First-principles data

PBEsol gives ruthenium segregated at the Ir(111)∥N-terminated wz-AlN(000-1) coincidence interface (area per solute 0.77 nm², supercell with 4:3 surface cells, rotation angle 30°, in-plane strains in AlN of 1% and 1%) (remark: not checked against measurements; an idealized interface, with no sites tried inside the AlN) a minimum segregation energy over all sites, relative to a substitutional site in bulk Ir (negative if bound) of 0.04 eV.
r2SCAN predicts that Mo impurity at the Σ9 (221)[1-10] symmetric tilt grain boundary in face-centered cubic Ir (area per solute atom of 0.89 nm²) (remark: this method missed its lab check) has a minimum segregation energy over all sites, relative to a substitutional site in bulk Ir (negative if bound) of -0.20 eV.
PBEsol predicts that Mo at the Ir/α-Al2O3 coincidence phase boundary, (111) plane of Ir against the Al-terminated (0001) plane of α-Al2O3 (area per solute 0.77 nm², supercell with 3:1 surface cells, rotation angle 30°, in-plane strains in Al2O3 of -1.1% and -1.1%) (remark: not checked against measurements; an idealized interface, with no sites tried inside the Al2O3; the cell's two interfaces act on each other across the thin layer) has a minimum segregation energy over all sites, relative to a substitutional site in bulk Ir (negative if bound) of -0.35 eV.
RPBE gives tungsten at the coincidence-lattice interface of iridium (111) with the tantalum-terminated (0001) face of WC-type TaN (area per solute 1.02 nm², supercell with 16:13 surface cells, rotation angle 13.9°, in-plane strains in TaN of 2.7% and 2.7%) (remark: not checked against measurements; an idealized interface, with no sites tried inside the TaN) a minimum segregation energy over all sites, relative to a substitutional site in bulk Ir (negative if bound) of 0.14 eV.